| Crystal | Space group | Method | Remark | Result |
|---|---|---|---|---|
| monoclinic sodium yttrium chloride | P2₁/c | r2SCAN+rVV10 | - | elastic constant C11 34.6 GPa; elastic constant C12 19.4 GPa; elastic constant C13 14.4 GPa; elastic constant C22 53.0 GPa; elastic constant C23 16.3 GPa; elastic constant C33 40.9 GPa |
| GdRuO₄ | P1̄ | r²SCAN | - | elastic constant C44 55.6 GPa; elastic constant C55 45.2 GPa; elastic constant C66 98.5 GPa; elastic constant C14 -16.7 GPa; elastic constant C15 -13.5 GPa; elastic constant C16 -4.7 GPa |
| Pt₆AlGe | P4/mmm | r²SCAN | - | elastic constant C11 333 GPa; elastic constant C12 195 GPa; elastic constant C13 190 GPa; elastic constant C33 328 GPa; elastic constant C44 81.3 GPa; elastic constant C66 91.4 GPa |
| BaAl₄Se₇ | Pc | r2SCAN+rVV10 | - | elastic constant C11 74.8 GPa; elastic constant C12 23.6 GPa; elastic constant C13 18.8 GPa; elastic constant C22 67.2 GPa; elastic constant C23 18.1 GPa; elastic constant C33 57.6 GPa |
| V₂RhPt | P4/mmm | r²SCAN | - | elastic constant C11 301 GPa; elastic constant C12 197 GPa; elastic constant C13 154 GPa; elastic constant C33 408 GPa; elastic constant C44 142 GPa; elastic constant C66 193 GPa |
| RuPS | P2₁ | r²SCAN | - | elastic constant C11 359 GPa; elastic constant C12 72.2 GPa; elastic constant C13 87.9 GPa; elastic constant C22 433 GPa; elastic constant C23 72.2 GPa; elastic constant C33 368 GPa |
| Ca3Au2Si4 | C2/m | r²SCAN | - | elastic constant C46 -8.1 GPa |
| YAlTe3 | Ama2 | r2SCAN+rVV10 | elastically unstable | elastic constant C44 -5.3 GPa; elastic constant C55 18.3 GPa; elastic constant C66 10.5 GPa |
| Ba₂La₄As₃O₂ | I4/mmm | r2SCAN+rVV10 | - | elastic constant C11 116 GPa; elastic constant C12 56.0 GPa; elastic constant C13 30.2 GPa; elastic constant C33 103 GPa; elastic constant C44 22.9 GPa; elastic constant C66 41.4 GPa |
| Ca₃Pd₈Au | R3m | r²SCAN | - | elastic constant C11 169 GPa; elastic constant C12 84.7 GPa; elastic constant C13 73.0 GPa; elastic constant C33 183 GPa; elastic constant C44 30.5 GPa; elastic constant C14 -3.7 GPa |
| CuNi2SbO6 | R3 | r2SCAN+U | - | elastic constant C15 -3.7 GPa |
| Ca₄Ni₂CuC₅ | C2/m | r²SCAN | - | elastic constant C46 1.0 GPa |
| Ag₂ZnSn | P4/mmm | r²SCAN | elastically unstable | elastic constant C11 123 GPa; elastic constant C12 43.6 GPa; elastic constant C13 67.1 GPa; elastic constant C33 85.6 GPa; elastic constant C44 -11.2 GPa; elastic constant C66 24.5 GPa |
| Pd2Se3S | C2/m | r2SCAN+rVV10 | - | elastic constant C44 53.6 GPa; elastic constant C55 35.4 GPa; elastic constant C66 16.0 GPa; elastic constant C15 27.4 GPa; elastic constant C25 4.2 GPa; elastic constant C35 26.2 GPa |
| Y₂RuIr₃Si₄ | P4̄m2 | r²SCAN | - | elastic constant C11 269 GPa; elastic constant C12 152 GPa; elastic constant C13 144 GPa; elastic constant C33 274 GPa; elastic constant C44 54.1 GPa; elastic constant C66 61.0 GPa |
| Ca₂MgP₂ | Cmc2₁ | r²SCAN | - | elastic constant C11 123 GPa; elastic constant C12 32.9 GPa; elastic constant C13 31.4 GPa; elastic constant C22 94.8 GPa; elastic constant C23 35.2 GPa; elastic constant C33 70.3 GPa |